Computed values

Ho2O2(CN2) (space group P-3m1, No. 164), at 300 K; r2SCAN; frequency at which the normalised accumulated lattice thermal conductivity reaches 50%: 73 cm⁻¹; frequency at which the normalised accumulated lattice thermal conductivity reaches 90%: 165 cm⁻¹
Cd4Be3Si3O12Te (space group P-43n, No. 218), at 600 K; r2SCAN; frequency at which the normalised accumulated lattice thermal conductivity reaches 50%: 36 cm⁻¹; frequency at which the normalised accumulated lattice thermal conductivity reaches 90%: 244 cm⁻¹
barium yttrium scandium sulfide Ba3YScS6 (space group R-3c, No. 167), at 600 K; r2SCAN+rVV10; frequency at which the normalised accumulated lattice thermal conductivity reaches 50%: 41 cm⁻¹; frequency at which the normalised accumulated lattice thermal conductivity reaches 90%: 183 cm⁻¹
magnesium gallium tin nitride MgGa2SnN4 (space group I-42m, No. 121), at 300 K; r2SCAN; frequency at which the normalised accumulated lattice thermal conductivity reaches 50%: 79 cm⁻¹; frequency at which the normalised accumulated lattice thermal conductivity reaches 90%: 159 cm⁻¹
CaAl2SiO6 (space group Cc, No. 9), at 300 K; r2SCAN; frequency at which the normalised accumulated lattice thermal conductivity reaches 50%: 93 cm⁻¹; frequency at which the normalised accumulated lattice thermal conductivity reaches 90%: 269 cm⁻¹
defect chalcopyrite HgIn2Te4, at 300 K; r2SCAN+rVV10; frequency at which the normalised accumulated lattice thermal conductivity reaches 50%: 21 cm⁻¹; frequency at which the normalised accumulated lattice thermal conductivity reaches 90%: 45 cm⁻¹
β-PbO2 (space group P42/mnm), at 600 K; r2SCAN; frequency at which the normalised accumulated lattice thermal conductivity reaches 50%: 69 cm⁻¹; frequency at which the normalised accumulated lattice thermal conductivity reaches 90%: 196 cm⁻¹
bismuth nickel oxide BiNiO3 (space group R3, No. 146), at 300 K; r2SCAN+U; frequency at which the normalised accumulated lattice thermal conductivity reaches 50%: 46 cm⁻¹; frequency at which the normalised accumulated lattice thermal conductivity reaches 90%: 84 cm⁻¹